AlSrBa₂O (space group P4/mmm, No. 123) | DFT-PBEsol | density of states within about 0.2 eV of the Fermi energy 0.723 states/eV per atom | polycrystalline shear modulus in the Voigt-Reuss-Hill approximation 22.44 GPa | Young's modulus (Voigt–Reuss–Hill average) 56.34 GPa | C11 65.11 GPa | C12 16.03 GPa | C13 29.59 GPa
Mg₆SSeTe₄ (space group P3m1, No. 156), +2.25% shear strain between [0001] and [11-20] | hybrid DFT (HSE06) | mean nearest-neighbour distance 2.654 Å | shortest bond length from Se to its first coordination sphere 2.563 Å | distance from Se to its farthest first-shell neighbor 2.644 Å
GaNiPtLi (space group F4̄3m, No. 216) | PET-OMat-S (machine-learned potential) | formation enthalpy -0.55 eV/atom
CoTi (space group Pm3̄m, No. 221), +2% biaxial strain in the (110) plane, other dimensions held | DFT-PBEsol | net spin moment 0.38 μ_B/atom
Nb2CrMn (space group Fm-3m) | RPA@PBEsol (remark: doubtful: it includes the strain energy of another functional's geometry) | formation enthalpy -0.07 eV/atom
TaNi (space group Pm-3m) | DFT-PBEsol (remark: doubtful) | mean Fermi speed 3.476 10⁵ m/s
Al₄Ir₂Mn (space group R3̄m, No. 166) | DFT (r2SCAN) | speed of sound (shear waves, polycrystal) 3.131 km/s | elastic-constant Debye temperature TD 422.1 K
Hf₂CuCeN₄ (space group Cmcm, No. 63), +2.4% biaxial strain in the (001) plane | hybrid DFT (HSE06) | computed band gap 0.00 eV
Sn₂MgBr₆ (space group C2/m, No. 12) | r²SCAN+rVV10 | K0 19 GPa
Zn₄Hg₃S₃Te₄ (space group R3m, No. 160) | Stillinger-Weber (force field) | lowest zone-centre optic mode frequency (negative when imaginary) 21.72 1/cm
Co₂Fe₄Ti₇ (space group C2/m, No. 12), at 3 GPa | DFT (r2SCAN) (remark: doubtful) | computed band gap 0.00 eV
LiNbO2 (space group P63/mmc), +3% uniaxial strain along [1-100], other dimensions held | LDA (VWN) | computed band gap 1.38 eV